DFT results

amorphous HfO2 with 6.7 × 10¹⁴ F atoms/cm², reaction [C4H9S]* + MoO2Cl2 → Cl* + [C4H9S]MoO2Cl at a full inhibitor layer of butanethiol (bound by BuSH + F* → C4H9S* + HF; 4.2 per nm²), 1.19 nm² cell
functional: optB88-vdW//r2SCAN+rVV10
remark: not checked against measurements; one patch of a glass that a learned potential made; the slab has a lower form
ΔE_rxn (separated reactants → adsorbed products): -0.85 eV
ΔE, separated reactants → separated products: 0.52 eV